Computed values

When a Ga atom (bonded to 4 O at 1.82 to 1.87 Å) (the 2nd highest in coupling of 3 such) in a-InGaZnO4 (low density, 5.53 g/cc) (no defects, quench #1) is calculated with HSE06 on r2SCAN geometries (remark: such values missed their lab check; a learned potential made the glass), the nuclear quadrupole coupling constant C_Q of ⁷¹Ga is 13.1 MHz.